C2H8MgN2O4Te2 (space group P2_1/c), pressure: 8 GPa by r²SCAN+rVV10 (remark: doubtful) → hole mass (harmonic mean over directions) 0.865 m_e
C3H6MoN2O6 (space group P2_1/m) by HSE06 hybrid DFT → computed band gap 4.13 eV
Pu3Cd (space group P4mm) by DFT (PBEsol) → density of states within about 0.4 eV of the Fermi level 2.521 states/eV per atom, shear modulus (Hill average) 28.15 GPa, Young's modulus (Hill average) 75.66 GPa, elastic constant C11 136.3 GPa, elastic constant C12 71.92 GPa, elastic constant C13 74.03 GPa
PdNi2 (space group P-3m1), +1.5% equibiaxial strain in (0001) by rMS-RPBEl → net moment 0.61 μB/atom
Ti3Co3NiPtAl2 (space group Cm), -2.4% [010] uniaxial strain by PBEsol+DMFT → largest lasting moment of a d shell in the paramagnet 0.606 μB, largest instantaneous moment of a d shell 1.603 μB, mass enhancement of the quasiparticles 1.600
In4AlP4Sb (space group Imm2), at 4 GPa by r2SCAN meta-GGA → lattice constant a 4.131 Å, lattice constant b 4.131 Å, lattice constant c 29.11 Å, density 4.893 g/cm³, mean distance to the nearest neighbour 2.497 Å, shortest distance from Sb to its first shell of neighbours 2.713 Å
Ta3W2Mo3 (space group Imm2) by PET-OMat-S (machine-learned potential) → energy of formation -0.09 eV/atom
Sc2Si4O11 (space group P-1), +0.8% [100] uniaxial strain by rev-vdW-DF2 → energy relative to the unstrained cell 0.312 meV/atom, uniaxial stress, positive in tension 1.005 GPa